Relaxed structures from a DFT study of interstitial Cu at the In core of the perfect 60° dislocation in InP (F-43m)

They can include metastable forms and reference structures, such as a clean host or a free molecule. Learned potentials proposed many of the starting structures, and made any amorphous part.

The defect in the dipole's cell (CuIn288P288, charge -2, net moment 1 μB), relaxed in r2SCAN:
577
Lattice="19.6787 -20.5315 -0.9592 23.5939 20.5315 0.4259 0 0 16.707" pbc="T T T"
P 25.674 -0.477 -0.314
In 19.032 -2.965 -0.065
P 16.693 -3.875 0.04
P 23.864 -3.857 -0.05
P 31.555 -3.535 0.029
In 26.264 -2.989 -0.022
P 21.683 -7.26 0.126
P 29.079 -7.177 0.131
In 24.088 -6.412 0.094
P 21.537 -17.528 0.217
In 23.989 -16.653 0.208
P 24.143 -14.086 0.227
In 26.588 -13.248 0.23
P 26.638 -10.663 0.191
In 21.763 -9.818 0.203
In 29.075 -9.785 0.212
In 16.894 -6.412 0.209
In 31.509 -6.173 0.167
P 11.419 -0.628 0.235
In 16.818 -16.677 0.269
P 16.951 -14.122 0.34
In 19.343 -13.24 0.265
P 19.365 -10.685 0.263
In 34.299 -2.859 0.304
In 14.614 -9.843 0.402
P 14.539 -7.314 0.41
In 12.053 -3.082 0.45
P 12.237 -10.702 0.54
In 9.815 -6.615 0.643
P 42.193 -0.462 0.595
P 35.153 -0.413 0.639
In 37.582 0.425 0.58
P 7.402 -7.333 0.77
P 9.795 -4.125 0.799
P 38.024 2.963 0.77
In 5.355 -2.931 0.933
In 35.851 7.312 0.898
In 33.433 4.076 0.974
P 33.438 6.587 1.01
P 6.053 -0.447 1.144
In 1.356 0.467 1.114
P 31.065 3.268 1.148
In 31.007 10.679 1.113
In 8.579 0.393 1.162
In 31.511 0.758 1.165
P 9.221 2.906 1.196
In 28.665 7.334 1.198
P 28.614 9.865 1.222
In 11.8 3.624 1.283
P 11.776 6.269 1.259
P 26.308 6.42 1.325
In 14.19 7.235 1.324
P 14.205 9.847 1.256
In 16.639 10.714 1.323
In 23.881 10.694 1.319
P 16.708 13.293 1.304
In 26.341 14.149 1.305
In 26.462 3.871 1.381
P 19.112 6.403 1.392
In 21.52 7.26 1.385
P 21.481 9.821 1.351
P 23.947 13.252 1.351
In 19.159 14.113 1.369
P 19.432 16.67 1.445
P 26.546 16.7 1.397
In 21.877 17.554 1.445
P 14.916 -0.544 1.471
P 16.854 2.969 1.451
P 24.106 2.969 1.497
In 19.263 3.838 1.488
In 17.256 0.418 1.638
P 22.134 -0.453 1.744
P 29.325 -0.379 1.733
In 24.502 0.433 1.754
P 20.248 -3.847 2.047
In 22.626 -2.981 2.013
P 27.663 -3.787 2.06
In 15.485 -2.996 2.108
In 30.114 -2.839 2.063
P 25.361 -7.236 2.189
In 20.468 -6.397 2.208
In 27.786 -6.358 2.2
In 20.364 -16.657 2.307
P 20.525 -14.097 2.348
In 22.941 -13.227 2.314
P 22.985 -10.662 2.291
P 30.275 -10.706 2.316
In 25.407 -9.808 2.272
P 18.091 -7.276 2.297
P 32.718 -7.133 2.288
P 17.949 -17.563 2.35
In 15.791 -13.244 2.438
In 18.175 -9.824 2.356
In 35.196 -6.356 2.438
P 15.795 -10.701 2.476
In 13.349 -6.477 2.511
P 13.209 -3.956 2.518
P 35.38 -3.783 2.48
In 11.037 -9.908 2.645
In 37.903 -2.983 2.557
In 33.869 0.632 2.644
P 11.004 -7.399 2.714
P 38.615 -0.484 2.695
In 41.051 0.433 2.682
In 6.278 -6.442 2.877
In 8.77 -3.168 2.916
In 36.914 3.896 2.862
P 6.372 -3.907 3.002
P 34.536 3.103 3.004
P 37.002 6.433 2.963
In 32.244 7.369 3.118
P 2.479 -0.432 3.197
In 4.938 0.465 3.23
P 32.21 9.886 3.187
P 9.527 -0.727 3.281
P 5.493 2.998 3.254
In 7.999 3.808 3.28
In 29.918 4.033 3.251
P 8.109 6.393 3.284
P 29.856 6.555 3.289
In 10.572 7.208 3.333
In 27.444 10.717 3.324
In 13.001 10.78 3.326
In 13.557 0.271 3.436
P 13.141 2.853 3.394
P 15.451 6.387 3.43
In 25.117 7.277 3.418
P 17.853 9.832 3.42
P 25.064 9.829 3.403
In 20.277 10.679 3.44
P 27.477 13.258 3.381
In 22.774 14.116 3.448
P 27.635 3.019 3.494
In 15.555 3.801 3.508
P 22.732 6.404 3.479
In 17.873 7.257 3.47
P 20.356 13.242 3.454
P 23.021 16.671 3.527
In 25.439 17.588 3.502
P 20.513 2.982 3.597
In 22.9 3.849 3.572
P 18.526 -0.445 3.771
In 20.899 0.438 3.795
In 28.124 0.514 3.776
P 25.778 -0.444 3.854
P 23.919 -3.832 4.111
In 19.022 -2.965 4.109
In 26.338 -2.967 4.112
P 16.686 -3.877 4.215
P 31.559 -3.543 4.244
P 21.7 -7.249 4.3
P 29.083 -7.171 4.307
In 24.106 -6.392 4.264
P 21.53 -17.529 4.388
In 16.799 -16.683 4.441
In 23.984 -16.652 4.382
P 24.142 -14.084 4.402
In 19.339 -13.24 4.44
In 26.587 -13.244 4.406
P 19.371 -10.682 4.439
P 26.64 -10.659 4.368
In 21.77 -9.81 4.377
In 29.076 -9.78 4.391
In 16.89 -6.415 4.383
In 31.515 -6.189 4.357
P 11.421 -0.627 4.413
P 16.945 -14.125 4.515
In 14.61 -9.85 4.575
P 14.537 -7.319 4.585
In 12.055 -3.08 4.629
In 34.195 -2.857 4.568
P 12.234 -10.715 4.714
P 34.943 -0.363 4.743
In 37.432 0.438 4.743
In 9.816 -6.612 4.821
P 42.178 -0.469 4.757
P 7.403 -7.331 4.948
P 37.996 2.958 4.937
P 9.796 -4.123 4.977
In 5.359 -2.933 5.112
In 33.455 4.048 5.105
In 35.848 7.297 5.065
P 33.436 6.562 5.184
P 6.059 -0.45 5.321
In 8.583 0.393 5.34
In 1.345 0.466 5.282
P 31.092 3.202 5.325
In 31.008 10.683 5.291
P 9.223 2.908 5.372
P 11.776 6.271 5.434
In 28.662 7.346 5.389
P 14.202 9.85 5.432
P 28.613 9.873 5.408
In 11.8 3.626 5.459
P 26.309 6.423 5.509
In 14.189 7.236 5.5
P 21.481 9.821 5.53
In 16.64 10.7 5.504
In 23.882 10.692 5.498
P 23.946 13.249 5.53
P 16.713 13.281 5.5
In 19.163 14.108 5.545
In 26.342 14.143 5.484
P 14.916 -0.545 5.649
P 16.855 2.97 5.629
In 26.457 3.876 5.581
P 19.111 6.407 5.571
In 21.519 7.26 5.565
P 19.395 16.668 5.61
P 26.552 16.694 5.576
In 21.855 17.548 5.615
P 24.107 2.968 5.676
In 19.264 3.842 5.666
In 17.254 0.418 5.817
P 22.158 -0.447 5.908
P 29.316 -0.415 5.927
In 24.535 0.433 5.905
P 20.25 -3.843 6.21
P 27.664 -3.788 6.235
In 22.629 -2.978 6.16
In 31.43 0.851 6.193
In 15.485 -2.997 6.286
In 30.127 -2.887 6.297
In 25.408 -9.807 6.449
P 25.362 -7.234 6.364
In 20.47 -6.393 6.378
In 27.787 -6.362 6.379
P 17.941 -17.564 6.52
In 20.358 -16.658 6.478
P 20.523 -14.097 6.522
In 22.939 -13.227 6.489
P 22.985 -10.661 6.466
P 30.274 -10.706 6.493
In 18.177 -9.82 6.53
P 18.093 -7.273 6.471
P 32.718 -7.135 6.478
In 15.797 -13.236 6.614
In 35.195 -6.355 6.63
P 15.797 -10.696 6.652
In 13.349 -6.479 6.687
P 13.21 -3.958 6.696
P 35.37 -3.777 6.684
In 37.898 -2.981 6.745
In 11.038 -9.911 6.818
P 38.577 -0.472 6.819
In 41.028 0.433 6.831
P 11.004 -7.402 6.89
In 34.07 0.67 6.937
In 36.947 3.916 7.044
In 6.278 -6.445 7.056
In 8.771 -3.17 7.095
P 37.007 6.447 7.141
P 6.373 -3.909 7.181
P 34.56 3.159 7.183
In 32.253 7.365 7.289
P 2.478 -0.432 7.362
In 4.937 0.466 7.401
P 5.492 2.998 7.426
In 29.945 4.026 7.444
P 32.21 9.881 7.361
P 9.527 -0.729 7.459
In 7.998 3.808 7.454
P 8.109 6.393 7.458
P 29.867 6.542 7.468
In 10.572 7.207 7.509
In 27.444 10.714 7.512
In 13.001 10.778 7.507
In 13.554 0.269 7.612
P 13.14 2.852 7.569
P 15.449 6.386 7.605
In 17.87 7.259 7.649
In 25.116 7.277 7.602
P 17.851 9.835 7.605
P 25.063 9.828 7.583
In 20.274 10.681 7.617
P 20.353 13.245 7.634
P 27.477 13.255 7.562
In 22.771 14.117 7.624
P 27.655 3.009 7.676
In 15.553 3.8 7.684
P 22.733 6.4 7.658
P 23.012 16.673 7.694
In 25.432 17.589 7.67
P 20.515 2.979 7.773
In 22.902 3.844 7.753
P 18.536 -0.445 7.944
P 25.764 -0.454 8.03
In 20.912 0.435 7.962
In 28.103 0.497 7.999
P 23.872 -3.846 8.27
In 19.032 -2.965 8.282
In 26.275 -2.987 8.254
In 24.094 -6.403 8.436
P 16.694 -3.875 8.39
P 26.638 -10.663 8.544
P 21.689 -7.254 8.473
P 29.078 -7.178 8.487
P 31.545 -3.548 8.465
P 21.531 -17.528 8.557
In 16.819 -16.675 8.623
In 23.984 -16.653 8.554
P 24.141 -14.085 8.576
In 19.343 -13.238 8.616
In 26.586 -13.248 8.582
P 19.368 -10.681 8.614
In 21.766 -9.813 8.551
In 29.075 -9.787 8.572
In 16.892 -6.414 8.558
In 31.509 -6.192 8.552
P 11.421 -0.63 8.592
P 16.95 -14.119 8.692
In 14.61 -9.848 8.751
P 14.538 -7.317 8.761
In 12.054 -3.084 8.806
In 34.25 -2.899 8.841
P 12.233 -10.713 8.89
P 42.179 -0.462 8.904
In 37.556 0.441 8.948
In 9.815 -6.618 8.998
P 35.093 -0.409 8.961
P 7.403 -7.34 9.126
P 38.018 2.974 9.123
P 9.796 -4.128 9.155
In 35.846 7.299 9.244
In 5.355 -2.931 9.285
In 33.438 4.056 9.289
In 1.346 0.468 9.445
P 33.431 6.566 9.364
P 6.054 -0.448 9.494
In 8.579 0.392 9.515
P 9.221 2.906 9.546
P 31.115 3.106 9.511
In 31.009 10.673 9.47
In 11.799 3.623 9.634
P 11.776 6.268 9.609
In 28.671 7.318 9.58
P 14.204 9.845 9.609
P 28.617 9.851 9.587
P 19.109 6.402 9.745
P 26.311 6.413 9.687
In 14.189 7.233 9.676
In 21.516 7.26 9.739
P 21.478 9.821 9.705
In 16.635 10.718 9.687
In 23.877 10.695 9.674
P 16.7 13.3 9.699
P 23.946 13.252 9.704
In 19.153 14.118 9.722
In 26.338 14.152 9.657
P 26.546 16.701 9.747
P 14.916 -0.548 9.824
P 16.853 2.967 9.804
In 19.261 3.837 9.84
In 26.471 3.865 9.768
P 19.405 16.678 9.786
In 21.859 17.553 9.788
P 24.115 2.964 9.853
In 17.255 0.415 9.989
P 22.156 -0.451 10.085
P 29.353 -0.412 10.12
In 24.53 0.428 10.09
In 22.631 -2.981 10.345
P 20.251 -3.844 10.39
P 27.525 -3.831 10.375
In 29.936 -2.948 10.423
In 31.557 0.738 10.424
P 25.333 -7.256 10.539
In 15.488 -2.999 10.461
P 22.974 -10.669 10.642
In 25.395 -9.825 10.624
P 18.093 -7.269 10.648
In 20.47 -6.393 10.556
In 27.756 -6.397 10.551
P 17.963 -17.559 10.698
In 20.373 -16.657 10.654
P 20.526 -14.098 10.698
In 22.94 -13.233 10.665
P 30.275 -10.716 10.671
In 18.18 -9.815 10.707
P 32.732 -7.145 10.654
In 15.808 -13.223 10.792
P 15.799 -10.686 10.829
In 35.198 -6.277 10.837
In 13.348 -6.482 10.864
P 13.212 -3.961 10.872
In 37.872 -2.993 10.921
In 11.035 -9.917 10.998
P 35.354 -3.718 10.998
P 38.668 -0.495 11.012
In 41.086 0.433 11.008
P 11.003 -7.407 11.067
In 34.296 0.732 11.1
In 6.277 -6.443 11.23
In 36.972 3.947 11.226
In 8.769 -3.17 11.271
P 37.015 6.472 11.321
P 6.37 -3.907 11.355
P 34.573 3.226 11.371
P 2.471 -0.427 11.533
In 32.244 7.352 11.477
P 32.208 9.87 11.541
P 9.525 -0.728 11.635
In 4.932 0.465 11.575
P 5.49 2.997 11.601
In 7.997 3.804 11.629
P 8.107 6.387 11.634
P 29.875 6.482 11.647
P 13.139 2.851 11.746
In 29.981 3.948 11.653
In 10.572 7.201 11.684
In 27.438 10.724 11.675
In 13.005 10.775 11.682
P 27.474 13.263 11.733
In 13.556 0.268 11.789
P 15.449 6.385 11.783
P 22.728 6.4 11.831
In 17.871 7.255 11.823
In 25.112 7.275 11.775
P 17.854 9.83 11.775
P 25.061 9.829 11.756
In 20.275 10.684 11.792
P 20.356 13.247 11.803
In 22.772 14.122 11.797
In 25.433 17.593 11.846
P 20.512 2.977 11.946
P 27.662 2.987 11.859
In 15.553 3.799 11.86
In 22.899 3.844 11.924
P 23.017 16.678 11.866
P 18.528 -0.449 12.119
In 20.901 0.432 12.135
P 25.764 -0.46 12.211
In 28.117 0.471 12.197
P 23.871 -3.849 12.463
In 19.031 -2.968 12.462
In 26.275 -2.99 12.466
In 24.091 -6.407 12.618
P 16.692 -3.878 12.569
P 31.192 -3.716 12.555
P 21.533 -17.531 12.74
In 23.983 -16.662 12.734
P 26.611 -10.693 12.721
In 21.77 -9.811 12.73
In 29.042 -9.831 12.745
P 21.687 -7.253 12.653
P 29.017 -7.243 12.662
In 16.89 -6.417 12.737
In 31.446 -6.297 12.712
In 16.863 -16.641 12.802
P 24.132 -14.097 12.754
In 26.575 -13.27 12.759
In 19.359 -13.225 12.795
P 19.372 -10.672 12.792
P 11.42 -0.629 12.767
P 16.968 -14.093 12.87
In 14.606 -9.853 12.931
P 14.536 -7.321 12.939
In 32.635 -1.49 12.902
In 12.055 -3.083 12.981
Cu 35.119 -2.636 12.961
P 12.228 -10.722 13.07
P 42.197 -0.466 13.098
P 35.32 -0.384 13.116
In 37.703 0.527 13.123
In 9.815 -6.616 13.173
P 7.402 -7.335 13.3
P 9.796 -4.126 13.33
P 38.067 3.043 13.305
In 35.835 7.288 13.429
In 5.354 -2.93 13.462
In 33.402 4.022 13.503
P 33.422 6.54 13.548
In 1.356 0.466 13.63
In 31.007 10.678 13.644
P 6.049 -0.446 13.671
In 8.576 0.392 13.691
P 9.219 2.906 13.724
P 31.122 2.985 13.717
In 28.658 7.34 13.721
P 28.611 9.869 13.747
In 11.798 3.623 13.812
P 11.775 6.268 13.788
P 14.205 9.846 13.788
In 23.878 10.698 13.849
In 26.337 14.152 13.835
In 26.463 3.858 13.939
P 19.11 6.403 13.922
P 26.307 6.41 13.855
In 14.188 7.235 13.855
In 21.517 7.26 13.916
P 21.479 9.823 13.88
In 16.64 10.706 13.858
P 16.726 13.28 13.853
P 23.943 13.256 13.88
In 19.169 14.12 13.897
P 26.544 16.703 13.925
P 14.917 -0.546 14.001
P 16.854 2.967 13.981
P 24.105 2.964 14.024
In 19.262 3.837 14.016
P 19.421 16.676 13.957
In 21.865 17.552 13.963
In 17.257 0.416 14.167
P 22.136 -0.457 14.257
P 29.276 -0.435 14.344
In 24.504 0.425 14.254
In 22.628 -2.984 14.535
P 20.249 -3.847 14.572
P 27.511 -3.848 14.619
In 15.488 -2.998 14.639
In 29.915 -2.954 14.646
P 25.327 -7.264 14.722
In 20.468 -6.397 14.737
In 27.75 -6.41 14.738
In 20.377 -16.658 14.839
In 22.94 -13.236 14.846
P 22.972 -10.673 14.822
P 30.277 -10.713 14.846
In 25.392 -9.831 14.804
P 18.091 -7.272 14.827
P 32.733 -7.135 14.823
In 31.527 0.617 14.811
P 17.968 -17.559 14.882
P 20.527 -14.099 14.879
In 18.179 -9.818 14.886
In 35.21 -6.277 14.947
P 35.432 -3.723 14.91
In 15.805 -13.228 14.971
P 15.798 -10.689 15.007
In 13.349 -6.479 15.041
P 13.212 -3.958 15.048
In 37.922 -2.996 15.107
In 11.036 -9.912 15.174
P 11.004 -7.402 15.244
P 38.695 -0.498 15.207
In 41.102 0.432 15.205
In 34.344 0.676 15.233
In 6.277 -6.442 15.407
In 8.768 -3.169 15.446
In 36.958 3.936 15.414
P 6.369 -3.906 15.532
P 37.014 6.464 15.502
P 34.567 3.184 15.56
In 32.236 7.363 15.647
P 2.472 -0.427 15.723
In 29.95 4.019 15.738
P 32.208 9.881 15.715
P 9.524 -0.727 15.81
In 4.933 0.465 15.758
P 5.491 2.997 15.783
In 7.998 3.804 15.81
P 8.108 6.388 15.814
P 29.85 6.541 15.791
P 13.139 2.852 15.923
In 10.572 7.204 15.864
In 25.116 7.277 15.945
P 25.062 9.83 15.93
In 27.442 10.718 15.852
In 13.005 10.783 15.86
P 27.475 13.259 15.909
In 13.556 0.27 15.965
P 27.657 2.987 16.022
In 15.554 3.8 16.037
P 15.45 6.386 15.96
P 22.732 6.4 16.007
In 17.872 7.255 16.001
P 17.855 9.829 15.953
In 20.276 10.684 15.97
P 20.358 13.247 15.986
In 22.773 14.122 15.979
P 23.016 16.679 16.049
In 25.434 17.593 16.027
P 20.511 2.978 16.125
In 22.898 3.843 16.101
P 18.532 -0.446 16.299
In 20.907 0.434 16.319
In 28.009 0.447 16.357
